DFT results

1. amorphous gallium zinc oxide with an atomic Ga:Zn ratio of 1:2, O atom (neighbours Zn at 1.86 Å (which has 3 O), Ga at 1.87 Å (4 O), Ga at 1.97 Å (4 O); 2.21 Å from the defect) at an O vacancy (charge +2; the missing O was bonded to 1 Ga and 3 Zn; nearest metals Ga at 2.1 Å, Zn at 2.2 Å, Zn at 2.4 Å, Zn at 3.1 Å and Zn at 3.1 Å), 1 eV broadening, energy scale calibrated to ZnO's measured peak: r2SCAN with a full core hole (remark: not checked against measurements; a learned potential made the glass) peak cross-section of the O K-edge absorption (1st of 3 peaks) 1.22 Mb, peak cross-section of the O K-edge absorption (2nd of 3 peaks) 1.01 Mb, peak cross-section of the O K-edge absorption (3rd of 3 peaks) 0.47 Mb
2. α-cristobalite SiO2(101) surface with 4.9 single silanol groups per nm², band of the antisymmetric C-H stretch of CH3 bonded to O (6 modes per cell) at the reacting site after the step Hf-O-H* + Ti(OMe)4 → Hf-O-Ti(OMe)3* + MeOH (earlier: HfCl4 binds at O-H and loses Cl as HCl, then H2O replaces the grafted group's Cl with OH, releasing HCl (three times)), 1.6 nm² cell: DFT (PBEsol) (remark: not checked against measurements; the product may have lower forms; rough, from few k-points) infrared intensity (per cell, summed over both in-plane directions) 73 km/mol